When orthorhombic TaRhGe (space group Pnma, No. 62) is calculated with DFT-r2SCAN, the Im ε_inter at ħω = 0.5 eV is 39, the Im ε_inter at ħω = 0.75 eV is 41, the Im ε_inter at ħω = 1 eV is 33, the Im ε_inter at ħω = 1.25 eV is 34, the Im ε_inter at ħω = 1.5 eV is 37 and the Im ε_inter at ħω = 2 eV is 24.
When trigonal YScTe₂ (space group P3̄m1, No. 164) is calculated with r2SCAN+rVV10, the Im ε_inter at ħω = 0.5 eV is 27, the Im ε_inter at ħω = 0.75 eV is 23, the Im ε_inter at ħω = 1 eV is 19, the Im ε_inter at ħω = 1.25 eV is 14, the Im ε_inter at ħω = 1.5 eV is 12 and the Im ε_inter at ħω = 2 eV is 5.0.
We ran r2SCAN+rVV10 on monoclinic Tl₂Sn₃Se₆ (space group C2/m, No. 12) and found that its Im ε_inter at ħω = 0.5 eV is 17, its Im ε_inter at ħω = 0.75 eV is 8.3, its Im ε_inter at ħω = 1 eV is 2.4, its Im ε_inter at ħω = 1.25 eV is 2.8, its Im ε_inter at ħω = 1.5 eV is 5.4 and its Im ε_inter at ħω = 2 eV is 6.8.
We ran r2SCAN+rVV10 on KAgZrTeSe2 (space group P21/m) and found that its Im ε_inter at ħω = 0.5 eV is 0.67, its Im ε_inter at ħω = 0.75 eV is 0.38, its Im ε_inter at ħω = 1 eV is 0.50, its Im ε_inter at ħω = 1.25 eV is 1.0, its Im ε_inter at ħω = 1.5 eV is 2.2 and its Im ε_inter at ħω = 2 eV is 3.8.